GGA-PBEsol predicts that Sc₂ZrAl₅ (I4/mmm, tetragonal) has a compression modulus of 94 GPa. HSE predicts that a neutral vacant Ge site (site 3 of 5) in SiGe₅N₈ (Pm, monoclinic) (28 atoms per supercell) (remark: doubtful) has a theoretical largest energy gap near the Fermi level of 1.478 eV. MACE-MPA-0 (machine-learned potential) predicts that HfZr7Pt2Cu2 (Cm) has a speed of sound (shear waves, polycrystal) of 2.405 km s⁻¹ and a θD from elastic constants of 297.4 K. r²SCAN+D3(BJ) gives the Ti₅IrGa₂(100) surface (I4/mmm, tetragonal) (11.3 Å thick film) an E_vac − EF of 4.58 eV.